{"formula": "Co₂PdPt₅", "sg": "I4/mmm", "case": "+2.4% uniaxial strain along [001]", "xc": "HISS", "net magnetic moment μ [μ_B/atom]": 0.91}
{"formula": "MnNi₃Ga₂", "sg": "P-3m1", "case": "+1.5% biaxial strain in the (0001) plane, other dimensions held", "xc": "MS-PBEl", "net magnetic moment μ [μ_B/atom]": 0.76}
{"formula": "GdVO4", "sg": "P4/nbm", "xc": "HSE06 hybrid DFT", "net magnetic moment μ [μ_B/atom]": 1.17}
{"formula": "CoRh₂Ir", "sg": "I-4m2", "xc": "rMS-RPBEl", "net magnetic moment μ [μ_B/atom]": 0.62}
{"formula": "Eu₂Pd₃", "sg": "Immm", "xc": "PBEsol+SOC", "net magnetic moment μ [μ_B/atom]": 2.73}
{"formula": "Li₃UO₄", "sg": "I4/mmm", "xc": "HSE06 hybrid DFT", "net magnetic moment μ [μ_B/atom]": 0.12}
{"formula": "Fe6ZnGe", "sg": "P4/mmm", "case": "+1.6% biaxial strain in the (001) plane", "xc": "OFR2", "net magnetic moment μ [μ_B/atom]": 1.77}
{"formula": "Er2BiO2", "sg": "I4/mmm", "case": "on the lattice of La2BiO2", "xc": "HSE06 hybrid DFT", "net magnetic moment μ [μ_B/atom]": 1.19}
{"formula": "RbMnSe₂", "sg": "I-4m2", "xc": "r2SCAN+rVV10", "net magnetic moment μ [μ_B/atom]": 1.00}
{"formula": "AgCuAsO₄", "sg": "I-4", "case": "+3% shear strain between [100] and [001]", "xc": "r2SCAN meta-GGA", "net magnetic moment μ [μ_B/atom]": 0.14}
{"formula": "MnPbSeTe", "sg": "Pmn2₁", "xc": "rVV10", "remark": "not the ground state", "net magnetic moment μ [μ_B/atom]": 1.24}
{"formula": "TiVTaS6", "sg": "P3m1", "xc": "DFT-LDA", "net magnetic moment μ [μ_B/atom]": 0.08}
{"formula": "Mg₂LiNi", "sg": "P4/mmm", "case": "on the lattice of Mg2PdNi", "xc": "DFT-LDA", "net magnetic moment μ [μ_B/atom]": 0.00}
{"formula": "KLu₂FeSe₆", "sg": "R-3", "xc": "HSE06 hybrid DFT", "net magnetic moment μ [μ_B/atom]": 0.31}
{"formula": "CrC", "sg": "Fm-3m", "case": "+1.6% biaxial strain in the (110) plane, other dimensions held", "xc": "WC", "net magnetic moment μ [μ_B/atom]": 0.75}
{"formula": "V₃ZrS₅Te₃", "sg": "P3m1", "case": "on the lattice of Hf3ZrS5Te3", "xc": "BEEF-vdW", "net magnetic moment μ [μ_B/atom]": 0.29}